compound; case; theory; remark; adsorption energy before reaction (negative if bound) [eV]; reaction energy (from the separated reactants to the product) [eV]
clean Si(111)-(2×2) adatom reconstruction; "reaction SiH2Cl2(g) → SiH2Cl* + Cl* (dissociative adsorption; SiH2Cl goes to the Si rest atom and Cl to the Si adatom) at an adatom and the nearest rest atom (bare Si and bare Si), 1.54 nm² cell"; r²SCAN+rVV10; not checked against measurements; -0.37; -2.11